Computed values

| crystal | system | method | remark | ΔE$_{v}$ (E$_{v}$ minus that of the wurtzite film, anion-referenced) [eV] | E$_{CBM}$ − E$_{CBM}$(wurtzite film), aligned at the anions [eV] |
|---|---|---|---|---|---|
| layered hexagonal (held flat) GaN with In on 8.33% of the cation sites | clamped to the wurtzite phase's (0001) plane at -2% biaxial strain, one quasi-random Ga44In4N48 cell | HSE06 on r²SCAN+rVV10 geometries | not checked against measurements | -0.29 | -0.30 |
| lutetium-doped GaN, hexagonal BN-like polymorph with planarity enforced, 33.3% cation-site doping | pinned to the wurtzite polymorph's (0001) surface mesh, biaxial in-plane strain of -3%, cation disorder from a single Ga$_{32}$Lu$_{16}$N$_{48}$ SQS | HSE06 on r²SCAN+rVV10 geometries | not checked against measurements | 0.60 | -0.53 |
| yttrium-doped AlN, hexagonal BN-like polymorph with planarity enforced, 8.33% cation-site doping | pinned to the wurtzite polymorph's (0001) surface mesh, biaxial in-plane strain of -1%, cation disorder from a single Al$_{44}$Y$_{4}$N$_{48}$ SQS | HSE06 on r²SCAN+rVV10 geometries | not checked against measurements | 1.21 | 0.04 |
| layered hexagonal phase of GaN containing zinc at 16.7% and zirconium at 16.7% of the cation sites, constrained to stay flat | pinned to the wurtzite polymorph's (0001) surface mesh, biaxial in-plane strain of 0%, cation disorder from a single Ga$_{32}$Zn$_{8}$Zr$_{8}$N$_{48}$ SQS | HSE06 on r²SCAN+rVV10 geometries | not checked against measurements | 0.18 | 0.20 |